Calculated properties

Q: What does HSE give for orthorhombic Mo3Ru4Co (space group Cmm2)?
A: The volume is 13.7 Å³ per atom.

Q: What does LDA (VWN) give for rutile RuO2?
A: The density of states within about 0.2 eV of the Fermi level is 0.597 states/eV per atom.